[PET-OMat-S (machine-learned potential)] half-Heusler UNiSn, zinc substituting for nickel (ZnNi), 1 in 8: substitution energy = 1.26 eV
[HSE06] C15 TiCo2 [Fd-3m], Fe substituting for Co, 1 in 16: density of electronic states g(E) within roughly 0.4 eV on either side of the Fermi level = 0.422 states/eV per atom, spin polarization ratio near the Fermi energy = 8.45 %, maximum local spin moment = 3.135 μB
[r²SCAN+rVV10] ordered Cd0.375Zn0.625S0.625Se0.375 [Pm], phosphorus substituting for selenium (PSe) (next to 3 Cd and 1 Zn), 1 in 6: substitution energy = 1.97 eV
[BEEF-vdW] Sr2TiPbO6 [P21/c], neutral vacant oxygen site (VO) (site 1 of 3), 40-atom cell, from the pure elements (remark: doubtful: it includes the strain energy of another functional's geometry): energy of formation = 2.13 eV
[PBEsol] W2Mo2CrC5 [Amm2], oxygen substituting for carbon (OC) (site 4 of 5), 1 in 25: substitution energy = -2.04 eV
[MS0] Ba2LaRuO6 [R-3], gallium substituting for ruthenium (GaRu), 1 in 4 (remark: not the ground state): net spin magnetic moment per cell = 7 μB, maximum local spin moment = 1.816 μB
[HSE06] ScCo2 [Fd-3m], neutral Co vacancy, 24-atom cell, Sc-rich (remark: doubtful: it includes the strain energy of another functional's geometry): energy of formation = 0.48 eV
[MACE-MPA-0 (machine-learned potential)] Hf5VRu4 [P4/mmm] (remark: not the ground state): heat of formation = -0.62 eV atom⁻¹